Formula & Space group & Case & Method & Remark & Result \\
\hline
reaction Ti(CH3)Cl3* → Ti(CH3)Cl2* + Cl* on Al-terminated γ-TiAl(110) precovered with 8.8 H per nm² & - & A = 1.37 nm² & rev-vdW-DF2 & this method missed its lab check on clean surfaces' barriers & activation energy from the adsorbed reactant 0.56 eV; apparent activation energy relative to the gas-phase reactant -1.86 eV; transition-state destabilization relative to the clean surface, both energies referenced to the gas (positive = less stable) -0.05 eV \\
β-Si3N4(0001) with 6.0 NH2 and 6.0 NH per nm² & - & band of the antisymmetric stretch of H bonded to two B (one mode per cell) at the reacting site after the step N-H* + B2H6 → N-B2H5* + H2, 1.5 nm² cell & DFT-PBEsol & not checked against measurements; the product may have lower forms; rough, from few k-points & infrared band strength per cell, summed over the two in-plane axes 160 km/mol \\
Ge & - & H–vacancy defect pair (Hᵢ–V_Ge), at the measured lattice, charge -2, spin 1/2, about Cs symmetry, nucleus: Ge with 4 Ge at 2.46 to 2.54 Å, 2.54 Å from the atom with the most spin, mean of 2 alike & r²SCAN on HSE06 geometries & probably depends on the cell's size; sensitive to the k-mesh & Voronoi spin population of the atom 0.063 electrons \\
Rh & Fm3̄m & randomly placed Cu atoms on Rh sites, 2.9 defects per 100 lattice sites & DFT-PBEsol & - & DOS at E_F 1.2 states/(eV atom) \\